* orthorhombic PdCuSn4 in Fmmm, Ag_Cu, 1-in-4 replacement: LDA electronic DOS in a window of about ±0.4 eV centered on the Fermi energy 0.406 states/eV per atom
* monoclinic W3MoSe3Te5 in Cm, Nb_W (site 2 of 3), 1-in-6 replacement: HSE06 (remark: doubtful) total magnetic moment per cell 0.000 μB, maximum local spin moment 0.000 μB
* Gd2S3 in Pnma: PBEsol net magnetization 2.80 μB/atom
* monoclinic Cu4Zn2SnGeSeS3Te4 in Cm: r²SCAN mixing energy relative to Cu4Zn2Sn2SeS3Te4 and Cu4Zn2Ge2SeS3Te4 in the Cm structure 5.765 meV atom⁻¹
* monoclinic Y3Co2Sn3 in C2/m: r²SCAN electronic DOS in a window of about ±0.2 eV centered on the Fermi energy 0.594 states/eV per atom
* Mn3O4 in I41/a, neutral Mn vacancy (site 2 of 2), 28-atom cell: r²SCAN total magnetic moment per cell 5 μB, maximum local spin moment 4.379 μB
* tetragonal HfGaS in P4/nmm, neutral Vac_S, 48-atom supercell, elemental reference states: N12 (remark: doubtful: it includes the strain energy of another functional's geometry) formation energy 3.79 eV
* orthorhombic Au14CuGe in Amm2, neutral Ge_Au (site 4 of 7), 32-atom host supercell: r2SCAN+SOC electronic DOS in a window of about ±0.4 eV centered on the Fermi energy 0.321 states/eV per atom